Pca2₁ Hf<sub>0.75</sub>Zr<sub>0.25</sub>O<sub>2</sub> with 3.12% Ge on the cation sites, cell and ions relaxed to zero stress, single Hf<sub>23</sub>Zr<sub>8</sub>GeO<sub>64</sub> SQS cell | r²SCAN+rVV10 | density 9.253 g/cm³ | effective polar phonon frequency 307 cm-1
reaction Rh(acac)(cod)* → Rh(CH3C(O)CHC(CH2)O)(cod)* + H* on Rh(211) precovered with 7.9 NH per nm², 1.78 nm² cell, acac: acetylacetonate, cod: 1,5-cyclooctadiene | optB88-vdW//rev-vdW-DF2 (remark: the same calculation in rev-vdW-DF2 missed its lab check on clean surfaces' barriers) | activation barrier from the adsorbed reactant 1.20 eV
NiSi (Pnma), interstitial I, most stable site, I takes a site of Si and pushes that atom out, I next to 5 Ni and 3 Si, one Si atom moved from its own site to a site of Ni, host Ni displaced off the lattice sites, I taken from HI with release of H2 | r2SCAN (remark: not checked against measurements; the lowest interstitial has a host atom off its site, which may take a high barrier to reach; the small cell strains the interstitial, raising its energy) | solution energy (without zero-point energy) 6.97 eV | solution energy (with zero-point energy) 6.99 eV
amorphous GeSe<sub>2</sub> network, one NH3 molecule | rev-vdW-DF2 on r²SCAN+rVV10 geometries (remark: not checked against measurements; a learned potential made the glass; in some cells a lower path may be missing, or the top is approximate, as no saddle converged, or one of the path's saddles is unconfirmed, so the barrier may be too low) | barrier to permeation (highest point of the easiest path through the glass, relative to the free gas, median over 5 cells) 0.22 eV
free-standing (100) slab of polar orthorhombic (Pca21) HfO<sub>2</sub> with 6 cation layers, polar axis along c, 1 × 2 lateral supercell, bare slab, 1 Ce_Hf substitutionals per 51 Å² cell, dopants in the second cation layer | one-shot HSE06 on r²SCAN+rVV10 orbitals and geometries (remark: the same calculation in r2SCAN+rVV10 missed its lab check) | segregation energy from the film's middle (negative if favorable) -0.079 eV per Ce
amorphous In-Ga-Zn oxide (In:Ga:Zn = 2:1:2), Zn atom (neighbours O at 1.90, 1.97 and 1.99 Å; H at 1.84 Å; nearest metal In at 2.97 Å; 1.84 Å from the defect) at an O vacancy holding two H (charge +2; as one H on metal and a hydroxyl; the missing O was bonded to 3 In and 1 Zn; nearest metals Zn at 1.9 Å, In at 2.1 Å, In at 2.2 Å, Ga at 3.7 Å and In at 3.8 Å) | r²SCAN ΔSCF (remark: not checked against measurements; a learned potential made the glass; without the cell's charged background, about 0.2 eV higher per unit of positive charge) | core-level Zn 2p binding-energy shift (relative to its element's mean in the defect-free film) 0.70 eV
ligand-exchange equilibrium [Hf(OH)<sub>4</sub>(H<sub>2</sub>O)<sub>2</sub>] + C<sub>6</sub>H<sub>5</sub>NO<sub>2</sub> ⇌ [Hf(C<sub>6</sub>H<sub>4</sub>NO<sub>2</sub>)(OH)<sub>3</sub>(H<sub>2</sub>O)<sub>2</sub>] + H<sub>2</sub>O in water, ligand, in any protonation state: picolinate | PBE0-D3(BJ)/SMD//B3LYP-D4 with no outer waters (remark: not checked against measurements, and ωB97M-V/SMD's mean absolute error on binding constants is 9.3 log units) | log10 of the equilibrium constant at 25 °C 5.1
O-vacancy defect in a-InGaZnO<sub>4</sub> cooled at 270 K ps⁻¹, independent structural model 8 with 168 atoms | HSE06 (relaxed in HSE06) (remark: a learned potential made the glass; not checked against measurements; the RPA puts such levels lower in energy) | transition level below conduction band (+2/0, between each charge's most stable site) 0.06 eV